When an isolated pair of neutral C and W atoms (lowest electronic state found, positive if the W end is positive) is calculated with scalar-relativistic r2SCAN, the dipole moment (1.1 Å apart) is 2.27 D, the dipole moment (1.2 Å apart) is 1.23 D, the dipole moment (1.3 Å apart) is 1.92 D, the dipole moment (1.4 Å apart) is 2.71 D and the dipole moment (1.5 Å apart) is 3.35 D.

We ran scalar-relativistic r2SCAN on a pair of neutral Fe and Xe atoms in vacuum (lowest electronic state found, positive if the Xe end is positive) and found that its dipole moment (0.3 Å apart) is 0.71 D, its dipole moment (0.35 Å apart) is 0.91 D, its dipole moment (0.4 Å apart) is 1.53 D, its dipole moment (0.45 Å apart) is -0.49 D, its dipole moment (0.5 Å apart) is -0.71 D and its dipole moment (0.6 Å apart) is -1.01 D.